First-principles data

BiO₇Pr₃ (space group Cmcm); r²SCAN (remark: 4f levels left out); E_above_hull 0.0 meV per atom; mass density 7.18 g/cm3; DFT+SOC formation energy -2.792 eV atom⁻¹
Br₆Cl₂CoGa₂ (space group C2/m); HSE06; computed band gap 3.75 eV
Ca5YS6 (space group C2/m); r²SCAN; B0 67 GPa
GeIn₂Te₄Y (space group P2/m); r²SCAN+rVV10 (remark: metallic, and in good metals electrons carry most of the heat); K/μ 1.83; vl 3.48 km s⁻¹; transverse elastic wave velocity vt 1.96 km s⁻¹; average acoustic velocity 2.18 km s⁻¹; Debye temperature 208 K; κL,min 0.42 W/m·K
CrLaMoO₆ (space group P3̄1c); r²SCAN+U; electron DOS effective mass 1.4 mₑ; effective density of states in the conduction band at 300 K 4.2e+19 per cm³; splitting between the lowest CB and the next like-spin CB 0.13 eV; energy offset to the CBM of the other spin channel 0.19 eV; hole effective mass 3.5 mₑ; density-of-states mass md* for holes 5.1 mₑ
ThV₂O₇·2H₂O (space group P1̄); r²SCAN; ΔEf -2.31 eV atom⁻¹
AgTe₃Y₄ (space group Cmmm); r²SCAN+rVV10; shear modulus μ 26.8 GPa; E-modulus 70.5 GPa; transverse contraction ratio 0.31; mass density 6.19 g/cm3; bulk modulus −V(∂P/∂V) 63.4 GPa; A^U 3.2
GeSc₆Te₅ (space group C2/m); r²SCAN; second-order elastic constant C46 12.6 GPa